DFT results

elementary step cyclo[CH(O)CHCH2CH2CHCH]* → cyclo[CH(O)CHCH2CHCHCH]* + H* on the Ir(211) surface / rev-vdW-DF2 (remark: this method missed its lab check) / forward activation barrier from the adsorbed reactant: 0.24 eV
O vacancy near the interface of the (001) face of monoclinic HfO2 on amorphous SiO2, z = 0.6 Å into a-SiO2 (z = 0 at interface 1), bonding neighbors: 1 Hf, 1 Si / HISS (remark: one site in one model; shallow levels aren't counted) / most stable charge state for E_F at the valence band maximum of monoclinic HfO2: 2 e / lowest-formation-energy charge state for E_F at the conduction band edge of m-HfO2: -1 e
polar orthorhombic (Pca21) Hf0.5Zr0.5O2 with N on 3.12% of the anion sites and compensating vacancies on 1.56% of the O sites, one Hf16Zr16O61N2 quasi-random supercell as a single-domain (001) film, equibiaxial strain of +2%, Voigt axes set with 1 on the long axis and 3 on the polarization vector counted from the fluorite structure / r²SCAN (remark: not checked against measurements) / substrate-clamped piezoelectric constant d33,f in the out-of-plane direction: -4.69 pm/V
Me2S adsorbed on hydroxylated α-Al2O3(0001), with 15.3 bridging OH per nm², coverage 0.73 per nm², intact / ωB97M-V//r²SCAN+rVV10 (remark: not checked against measurements) / electronic adsorption energy ΔE_ads, exothermic negative: -0.53 eV
gas-phase ion-pair formation e⁻ + Al(iPr)2 → Al(iPr)⁺ + iPr⁻ + e⁻ / CCSD(T)//ωB97X-D3(BJ) (remark: not checked against measurements) / thermochemical reaction threshold ΔE(0 K): 9.00 eV
amorphous In-Ga-Zn-O (In:Ga:Zn = 4:1:1), O atom (bonded to 1 In, 1 Ga and 1 Zn; 3.58 Å from the defect) at interstitial H (charge +1; as a hydroxyl; nearest metals In at 2.7 Å, In at 2.8 Å, In at 2.9 Å, In at 3.0 Å and In at 3.1 Å) / HSE06 on r²SCAN geometries (remark: such values missed their lab check; a learned potential made the glass; includes a lasting rearrangement of the glass) / ¹⁷O quadrupolar coupling constant C_Q: 4.41 MHz
O at an interstitial site in amorphous In-Zn oxide (In:Zn = 1:2 at. ratio), at a site where it rests at charge 0 as a peroxide ion, with O bonded to In at 2.18 Å, In at 2.23 Å, In at 2.32 Å, and O bonded to Zn at 2.02 Å, Zn at 2.05 Å, Zn at 2.27 Å / HISS (remark: a learned potential made the glass; not checked against measurements, and a related check on crystals missed; one site in one model; includes a lasting rearrangement of the glass) / (0/2-) transition level below the conduction band: 0.97 eV / (0/2-) transition level above the valence band: 1.86 eV
SiH2 on α-cristobalite SiO2(101) with 2.4 trimethylsiloxy and 2.4 OH groups per nm², coverage 0.61 per nm², reacted: SiCH5 (with CH3 from the surface, on Si) / HSE06-D3//r²SCAN+rVV10 (remark: not checked against measurements; one of several forms of this termination; other products may be lower) / reactive adsorption energy from the gas (negative if exothermic): -2.71 eV